First-principles data

LDA run on Li4HF3 [Pm-3m, No. 221], uniaxial strain ε = +1.5% along [111] finished: directional harmonic mean hole mass ⟨1/mh*⟩⁻¹ = 1.844 m_0, strain energy Es = 0.382 meV per atom, tension-positive uniaxial stress = 2.121 GPa
r2SCAN run on Ga2CuAgO4 [P-6m2] (remark: doubtful) finished: directional harmonic mean hole mass ⟨1/mh*⟩⁻¹ = 4.772 m_0